{"compound": "amorphous In-Ga-Zn-O (In:Ga:Zn = 1:3:6)", "system": "Zn atom (bonded to 5 O at 1.87 to 2.41 Å), defect-free, quenched sample 8", "method": "LAK on r2SCAN geometries", "remark": "such values missed their lab check; a learned potential made the glass", "electric quadrupole interaction constant C_Q(⁶⁷Zn) [MHz]": -30.9}
{"compound": "amorphous In-Ga-Zn-O (In:Ga:Zn = 1:1:2)", "system": "Zn atom (bonded to 4 O; 2.71 Å from the defect) at interstitial H (charge -1; as a hydroxyl; nearest metals Zn at 2.4 Å, Zn at 2.5 Å, Zn at 2.6 Å, Zn at 2.7 Å and In at 2.8 Å)", "method": "HSE06 on r2SCAN geometries", "remark": "such values missed their lab check; a learned potential made the glass; it may ionize in a larger cell; metals trap two of the electrons, and in HSE06 such forms are almost never as stable as charge +1", "electric quadrupole interaction constant C_Q(⁶⁷Zn) [MHz]": 6.7}
{"compound": "amorphous Ga-Zn oxide (Ga:Zn = 1:5)", "system": "Zn atom (bonded to 4 O; 2.64 Å from the defect) at an O vacancy (charge +2; the missing O was bonded to 4 Zn; nearest metals Zn at 2.0 Å, Zn at 2.2 Å, Zn at 2.6 Å, Zn at 2.9 Å and Zn at 3.3 Å)", "method": "HSE06 on r2SCAN geometries", "remark": "such values missed their lab check; a learned potential made the glass; the sign means little, as η is near 1", "electric quadrupole interaction constant C_Q(⁶⁷Zn) [MHz]": 11.4}
{"compound": "amorphous In-Zn mixed oxide with a molar In-to-Zn ratio of 1:2", "system": "Zn atom (bonded to 4 O; to 5 O without the defect; 3.44 Å from the defect) at interstitial H (charge -1; as a hydroxyl; nearest metals Zn at 2.4 Å, Zn at 2.4 Å, In at 2.6 Å, In at 2.7 Å and Zn at 2.7 Å)", "method": "r2SCAN meta-GGA", "remark": "such values missed their lab check; a learned potential made the glass; it may ionize in a larger cell; metals trap two of the electrons, and in HSE06 such forms are almost never as stable as charge +1; includes a lasting rearrangement of the glass", "electric quadrupole interaction constant C_Q(⁶⁷Zn) [MHz]": -16.5, "EFG asymmetry parameter η": 0.46}
{"compound": "amorphous In-Ga-Zn-O (In:Ga:Zn = 1:1:4)", "system": "Zn atom (neighbours O at 1.89, 1.90 and 1.91 Å; nearest metal Ga at 3.16 Å; 2.19 Å from the defect) at an O vacancy (charge +2; the missing O was bonded to 2 In and 2 Zn; nearest metals Zn at 2.2 Å, Zn at 2.2 Å, Ga at 2.7 Å, In at 2.8 Å and In at 2.9 Å)", "method": "HSE06 on r2SCAN geometries", "remark": "such values missed their lab check; a learned potential made the glass", "electric quadrupole interaction constant C_Q(⁶⁷Zn) [MHz]": 52.5, "EFG asymmetry parameter η": 0.29}
{"compound": "amorphous In-Ga-Zn-O (In:Ga:Zn = 2:1:3)", "system": "Zn atom (bonded to 3 O at 1.89 to 1.93 Å), defect-free, quenched sample 7", "method": "r2SCAN with semicore states", "remark": "such values missed their lab check; a learned potential made the glass", "electric quadrupole interaction constant C_Q(⁶⁷Zn) [MHz]": 53.5}
{"compound": "amorphous In-Ga-Zn-O (In:Ga:Zn = 4:2:3)", "system": "Zn atom (bonded to 5 O; 3.86 Å from the defect) at an O vacancy holding one H (charge -1; as H on metal; the missing O was bonded to 1 In, 1 Ga and 2 Zn; nearest metals Ga at 1.7 Å, Zn at 1.9 Å, Zn at 1.9 Å, In at 2.6 Å and Ga at 3.2 Å)", "method": "r2SCAN meta-GGA", "remark": "such values missed their lab check; a learned potential made the glass; metals trap two of the electrons, and in HSE06 such forms are almost never as stable as charge +1; the sign means little, as η is near 1", "electric quadrupole interaction constant C_Q(⁶⁷Zn) [MHz]": 8.1, "EFG asymmetry parameter η": 0.92}
{"compound": "amorphous In-Zn oxide (In:Zn = 1:1)", "system": "Zn atom (bonded to 4 O; 3.81 Å from the defect) at an O vacancy holding one H (charge +1; as H on metal; the missing O was bonded to 3 In; nearest metals In at 1.9 Å, In at 2.3 Å, In at 2.6 Å, Zn at 3.3 Å and Zn at 3.3 Å)", "method": "LAK on r2SCAN geometries", "remark": "such values missed their lab check; a learned potential made the glass; includes a lasting rearrangement of the glass", "electric quadrupole interaction constant C_Q(⁶⁷Zn) [MHz]": 35.7}
{"compound": "amorphous In-Ga-Zn-O (In:Ga:Zn = 2:1:2)", "system": "Zn atom (bonded to 4 O; 3.24 Å from the defect) at interstitial H (charge -1; as H on metal; nearest metals Zn at 1.7 Å, Ga at 2.0 Å, Zn at 2.0 Å, Ga at 3.1 Å and Zn at 3.2 Å)", "method": "LAK on r2SCAN geometries", "remark": "such values missed their lab check; a learned potential made the glass; usually not the lowest form at this charge", "electric quadrupole interaction constant C_Q(⁶⁷Zn) [MHz]": -18.6}
{"compound": "amorphous In-Zn mixed oxide with a molar In-to-Zn ratio of 1:3", "system": "Zn atom (bonded to 3 O; to 4 O without the defect; 1.80 Å from the defect) at an O vacancy holding one H (charge -1; as H on metal; the missing O was bonded to 3 In and 1 Zn; nearest metals Zn at 1.8 Å, In at 1.9 Å, Zn at 2.0 Å, In at 2.8 Å and In at 3.7 Å)", "method": "HSE06 on r2SCAN geometries", "remark": "such values missed their lab check; a learned potential made the glass; it may ionize in a larger cell; metals trap two of the electrons, and in HSE06 such forms are almost never as stable as charge +1; includes a lasting rearrangement of the glass", "electric quadrupole interaction constant C_Q(⁶⁷Zn) [MHz]": 20.2}
{"compound": "amorphous Ga-Zn mixed oxide with a molar Ga-to-Zn ratio of 5:1", "system": "Zn atom (bonded to 4 O; 3.05 Å from the defect) at interstitial H (charge +1; as a hydroxyl; nearest metals Ga at 2.4 Å, Zn at 2.6 Å, Ga at 2.6 Å, Zn at 3.1 Å and Ga at 3.1 Å)", "method": "r2SCAN meta-GGA", "remark": "such values missed their lab check; a learned potential made the glass; includes a lasting rearrangement of the glass", "electric quadrupole interaction constant C_Q(⁶⁷Zn) [MHz]": -14.8, "EFG asymmetry parameter η": 0.62}
{"compound": "amorphous Ga-Zn oxide (Ga:Zn = 2:1)", "system": "Zn atom (bonded to 4 O; 3.74 Å from the defect) at interstitial H (charge -1; as H on metal; nearest metals Ga at 1.6 Å, Ga at 2.5 Å, Ga at 2.9 Å, Ga at 3.0 Å and Ga at 3.2 Å)", "method": "LAK on r2SCAN geometries", "remark": "such values missed their lab check; a learned potential made the glass; usually not the lowest form at this charge", "electric quadrupole interaction constant C_Q(⁶⁷Zn) [MHz]": 29.0}
{"compound": "amorphous In-Zn mixed oxide with a molar In-to-Zn ratio of 5:1", "system": "Zn atom (bonded to 4 O; 3.38 Å from the defect) at interstitial H (charge -1; as H on metal; nearest metals In at 1.7 Å, In at 1.8 Å, In at 2.7 Å, Zn at 3.4 Å and Zn at 3.6 Å)", "method": "r2SCAN meta-GGA", "remark": "such values missed their lab check; a learned potential made the glass; usually not the lowest form at this charge", "electric quadrupole interaction constant C_Q(⁶⁷Zn) [MHz]": 17.8, "EFG asymmetry parameter η": 0.47}
{"compound": "amorphous In-Ga-Zn oxide (In:Ga:Zn = 3:1:1)", "system": "Zn atom (bonded to 4 O; 2.29 Å from the defect) at an O vacancy (charge 0; the missing O was bonded to 2 In and 2 Zn; nearest metals Zn at 1.5 Å, In at 1.9 Å, In at 2.3 Å, Zn at 2.3 Å and Zn at 3.5 Å)", "method": "r2SCAN meta-GGA", "remark": "such values missed their lab check; a learned potential made the glass; it may ionize in a larger cell", "electric quadrupole interaction constant C_Q(⁶⁷Zn) [MHz]": 26.1, "EFG asymmetry parameter η": 0.61}
{"compound": "amorphous Ga-Zn oxide (Ga:Zn = 1:2)", "system": "Zn atom (neighbours O at 1.86, 1.93, 2.15 and 2.16 Å; nearest metal Zn at 2.81 Å; 3.08 Å from the defect) at interstitial H (charge +1; as a hydroxyl; nearest metals Zn at 2.4 Å, Ga at 2.4 Å, Zn at 2.5 Å, Zn at 2.7 Å and Ga at 2.9 Å)", "method": "r2SCAN meta-GGA", "remark": "such values missed their lab check; a learned potential made the glass", "electric quadrupole interaction constant C_Q(⁶⁷Zn) [MHz]": -35.1, "EFG asymmetry parameter η": 0.22}
{"compound": "amorphous In-Ga-Zn-O (In:Ga:Zn = 5:1:6)", "system": "Zn atom (bonded to 3 O and 1 H; to 4 O without the defect; 1.73 Å from the defect) at an O vacancy holding one H (charge -1; as H on metal; the missing O was bonded to 4 Zn; nearest metals Zn at 1.8 Å, Zn at 1.9 Å, Zn at 2.1 Å, Zn at 2.1 Å and Ga at 3.5 Å)", "method": "r2SCAN meta-GGA", "remark": "such values missed their lab check; a learned potential made the glass; it may ionize in a larger cell; metals trap two of the electrons, and in HSE06 such forms are almost never as stable as charge +1", "electric quadrupole interaction constant C_Q(⁶⁷Zn) [MHz]": -18.2, "EFG asymmetry parameter η": 0.16}
{"compound": "amorphous In-Ga-Zn-O (In:Ga:Zn = 5:1:3)", "system": "Zn atom (neighbours O at 1.96, 1.97 and 2.01 Å; H at 1.66 Å; nearest metal Zn at 2.75 Å; 1.66 Å from the defect) at an O vacancy holding one H (charge -1; as H on metal; the missing O was bonded to 2 In and 2 Zn; nearest metals Zn at 1.7 Å, Zn at 2.0 Å, In at 2.3 Å, In at 2.4 Å and Ga at 3.5 Å)", "method": "HSE06 on r2SCAN geometries", "remark": "such values missed their lab check; a learned potential made the glass; it may ionize in a larger cell; metals trap two of the electrons, and in HSE06 such forms are almost never as stable as charge +1", "electric quadrupole interaction constant C_Q(⁶⁷Zn) [MHz]": 9.3, "EFG asymmetry parameter η": 0.05}
{"compound": "amorphous Ga-Zn mixed oxide with a molar Ga-to-Zn ratio of 1:1", "system": "Zn atom (bonded to 4 O at 1.87 to 2.28 Å), defect-free, quenched sample 4", "method": "r2SCAN with semicore states", "remark": "such values missed their lab check; a learned potential made the glass", "electric quadrupole interaction constant C_Q(⁶⁷Zn) [MHz]": 38.3}
{"compound": "amorphous In-Zn mixed oxide with a molar In-to-Zn ratio of 1:5", "system": "Zn atom (bonded to 4 O; 2.57 Å from the defect) at interstitial H (charge -1; as a hydroxyl; nearest metals Zn at 2.4 Å, Zn at 2.4 Å, Zn at 2.5 Å, Zn at 2.6 Å and Zn at 2.6 Å)", "method": "r2SCAN meta-GGA", "remark": "such values missed their lab check; a learned potential made the glass; it may ionize in a larger cell; metals trap two of the electrons, and in HSE06 such forms are almost never as stable as charge +1; includes a lasting rearrangement of the glass", "electric quadrupole interaction constant C_Q(⁶⁷Zn) [MHz]": 20.4, "EFG asymmetry parameter η": 0.31}
{"compound": "amorphous In-Ga-Zn-O (In:Ga:Zn = 3:1:2)", "system": "Zn atom (bonded to 5 O; 3.78 Å from the defect) (the higher in coupling of 2 such) at an O vacancy with one H 2.8 Å away (charge -1; as H on metal; the missing O was bonded to 2 In, 1 Ga and 1 Zn; the metals nearest to the vacant site are In at 1.5 Å, In at 2.1 Å, Zn at 2.2 Å, Ga at 2.2 Å and Ga at 3.4 Å)", "method": "LAK on r2SCAN geometries", "remark": "such values missed their lab check; a learned potential made the glass; metals trap two of the electrons, and in HSE06 such forms are almost never as stable as charge +1", "electric quadrupole interaction constant C_Q(⁶⁷Zn) [MHz]": -24.4}
{"compound": "amorphous In-Ga-Zn-O (In:Ga:Zn = 1:2:1)", "system": "Zn atom (bonded to 4 O; 2.99 Å from the defect) at an O vacancy holding one H (charge +1; as H on metal; the missing O was bonded to 2 In and 1 Ga; nearest metals Ga at 1.9 Å, In at 2.3 Å, In at 2.3 Å, Zn at 3.0 Å and In at 3.7 Å)", "method": "LAK on r2SCAN geometries", "remark": "such values missed their lab check; a learned potential made the glass", "electric quadrupole interaction constant C_Q(⁶⁷Zn) [MHz]": -23.3}
{"compound": "amorphous In-Ga-Zn-O (In:Ga:Zn = 1:4:1)", "system": "Zn atom (bonded to 5 O at 1.89 to 2.22 Å), defect-free, quenched sample 5", "method": "LAK on r2SCAN geometries", "remark": "such values missed their lab check; a learned potential made the glass", "electric quadrupole interaction constant C_Q(⁶⁷Zn) [MHz]": -21.9}
{"compound": "amorphous In-Zn oxide (In:Zn = 2:1)", "system": "Zn atom (bonded to 4 O at 1.89 to 2.47 Å), defect-free, quenched sample 3", "method": "LAK on r2SCAN geometries", "remark": "such values missed their lab check; a learned potential made the glass", "electric quadrupole interaction constant C_Q(⁶⁷Zn) [MHz]": 48.6}
{"compound": "amorphous In-Ga-Zn-O (In:Ga:Zn = 2:3:1)", "system": "Zn atom (bonded to 5 O at 1.96 to 2.47 Å), defect-free, quenched sample 8", "method": "LAK on r2SCAN geometries", "remark": "such values missed their lab check; a learned potential made the glass", "electric quadrupole interaction constant C_Q(⁶⁷Zn) [MHz]": -6.2}